When As substituting for Se in MgCdSSe (Pmc21) (1 in 8) is calculated with r²SCAN, the calculated gap between the highest occupied and lowest unoccupied levels is 0.709 eV.

When V substituting for Ti in Rb2Cu2TiS4 (P42/mcm) (1 in 4) is calculated with HSE, the calculated gap between the highest occupied and lowest unoccupied levels is 1.810 eV, the M_tot per cell is 1 μ_B and the largest local spin magnetic moment μ_spin is 0.971 μ_B.

When In2GaAs3 (Pm) is calculated with AM05 (remark: doubtful: the k-points may have missed a band edge, or a crossing of bands), the calculated gap between the highest occupied and lowest unoccupied levels is 0.047 eV.

We ran DFT-LDA on Bi_{Sn} in TiSn3S7Se (R3m) (substitution level 1/6) and found that its calculated gap between the highest occupied and lowest unoccupied levels is 0.000 eV.

When Ti_{Ca} (11-fold site) in Ca3SiO (Imma) (with 8.33% titanium) is calculated with r²SCAN (remark: doubtful: the moment doesn't fit the electron count, so bands are partly filled on this k-mesh), the calculated gap between the highest occupied and lowest unoccupied levels is 0.000 eV.

When P_{O} (site 2 of 2) in Li2MnTeO6 (R3) (with 8.33% phosphorus) is calculated with HSE, the calculated gap between the highest occupied and lowest unoccupied levels is 0.489 eV, the M_tot per cell is 7 μ_B and the largest local spin magnetic moment μ_spin is 3.146 μ_B.

When Si_{S} in velikite (Cu2HgSnS4) (with 6.25% silicon) is calculated with SOGGA, the calculated gap between the highest occupied and lowest unoccupied levels is 0.000 eV.

We ran HSE on In_{Cd} in K2CdSn (Cmcm) (substitution level 1/8) and found that its calculated gap between the highest occupied and lowest unoccupied levels is 0.000 eV.

When neutral Va_{Ge} (site 11 of 11) in ordered Ge0.6875Si0.3125 (P3m1) (cell size N_atoms = 48) is calculated with r²SCAN, the calculated gap between the highest occupied and lowest unoccupied levels is 0.000 eV.

When In7GaP7Sb (Cm) is calculated with GGA-PBEsol, the calculated gap between the highest occupied and lowest unoccupied levels is 0.000 eV.

We ran HSE on P_{Te} (site 3 of 4) in MgCd5S2Te4 (P3m1) (substitution level 1/12) and found that its calculated gap between the highest occupied and lowest unoccupied levels is 0.000 eV.

We ran r²SCAN on neutral Va_{Se} in Tl3SeI (P63/mmc) (cell size N_atoms = 30) (remark: doubtful: the k-points may have missed a band edge, or a crossing of bands) and found that its calculated gap between the highest occupied and lowest unoccupied levels is 0.671 eV.

We ran GGA-PBEsol on K_{Cs} in CsReF8 (P4/nmm) (substitution level 1/4) and found that its calculated gap between the highest occupied and lowest unoccupied levels is 1.942 eV.

We ran r²SCAN50 on I_{Se} in CdZn5SeTe5 (P3m1) (substitution level 1/4) and found that its calculated gap between the highest occupied and lowest unoccupied levels is 1.789 eV and its largest local spin magnetic moment μ_spin is 0.054 μ_B.

We ran AM05 on Ni_{Pt} in YPt2B (P3212) (substitution level 1/18) and found that its calculated gap between the highest occupied and lowest unoccupied levels is 0.000 eV.

We ran GGA-PBEsol on Sc_{Ti} in TiMnPtAl (F-43m) (substitution level 1/8) (remark: doubtful: the moment doesn't fit the electron count, so bands are partly filled on this k-mesh) and found that its calculated gap between the highest occupied and lowest unoccupied levels is 0.000 eV.

We ran HSE on Pb_{Y} (site 2 of 2) in h-YInO3 (substitution level 1/6) and found that its calculated gap between the highest occupied and lowest unoccupied levels is 0.795 eV, its M_tot per cell is 0.999 μ_B and its largest local spin magnetic moment μ_spin is 0.282 μ_B.

When Nb substituting for Sn in rock-salt SnSe (Fm-3m) (12.5% Nb) is calculated with r²SCAN (remark: doubtful: the moment doesn't fit the electron count, so bands are partly filled on this k-mesh), the calculated gap between the highest occupied and lowest unoccupied levels is 0.000 eV.

We ran WC on Li3YAs2 (C2/m) and found that its calculated gap between the highest occupied and lowest unoccupied levels is 0.084 eV.

We ran vdW-DF3-opt2 on neutral Va_{As} in ordered NbAs0.25P0.75 (Pc) (cell size N_atoms = 32) (remark: doubtful) and found that its calculated gap between the highest occupied and lowest unoccupied levels is 0.000 eV.

When UNi5 (F-43m) is calculated with r²SCAN, the calculated gap between the highest occupied and lowest unoccupied levels is 0.000 eV.

We ran HSE on Hg substituting for Li in Li2CrO2F (P-3m1) (1 in 8) (remark: not the ground state) and found that its calculated gap between the highest occupied and lowest unoccupied levels is 1.156 eV, its M_tot per cell is 13 μ_B and its largest local spin magnetic moment μ_spin is 2.642 μ_B.

When Cd3HgS2Te2 (Amm2) is calculated with GGA-PBEsol, the calculated gap between the highest occupied and lowest unoccupied levels is 0.031 eV.

We ran DFT-LDA on Ca substituting for Pb in galena (PbS) (Fm-3m) (1 in 27) and found that its calculated gap between the highest occupied and lowest unoccupied levels is 0.149 eV.

We ran HSE on a neutral Sc vacancy (site 1 of 2) in YScAlN3 (P3m1) (48-atom cell) (remark: doubtful: the k-mesh, or the interpolation on it, may be too coarse) and found that its calculated gap between the highest occupied and lowest unoccupied levels is 0.173 eV.

When Cd_{Mo} in MoO3-II (substitution level 1/8) is calculated with RS-DDH, the calculated gap between the highest occupied and lowest unoccupied levels is 2.240 eV, the M_tot per cell is 4 μ_B and the largest local spin magnetic moment μ_spin is 1.688 μ_B.

We ran GGA-PBEsol on Zr_{Hf} in a sheet of HfTiS2Se2 (substitution level 1/6) and found that its calculated gap between the highest occupied and lowest unoccupied levels is 0.000 eV.

We ran r²SCAN on As substituting for Hg in Cu2HgSnTe4 (I-42m) (1 in 4) and found that its calculated gap between the highest occupied and lowest unoccupied levels is 0.000 eV.

We ran AM05 on neutral Va_{Sb} (site 1 of 2) in Al6PAs3Sb2 (P3m1) (cell size N_atoms = 48) (remark: doubtful: the moment doesn't fit the electron count, so bands are partly filled on this k-mesh) and found that its calculated gap between the highest occupied and lowest unoccupied levels is 0.000 eV.

We ran MN15 on neutral Va_{Ni} in NiZrF6 (R-3) (cell size N_atoms = 32) and found that its calculated gap between the highest occupied and lowest unoccupied levels is 0.000 eV.

We ran HSE on Fe_{Sn} in SnS2 (I41/amd) (substitution level 1/8) and found that its calculated gap between the highest occupied and lowest unoccupied levels is 1.334 eV, its M_tot per cell is 2 μ_B and its largest local spin magnetic moment μ_spin is 2.356 μ_B.

When neutral In_{i} in In3Ga3As2Sb4 (P3m1) (cell size N_atoms = 36) is calculated with r²SCAN, the calculated gap between the highest occupied and lowest unoccupied levels is 0.000 eV.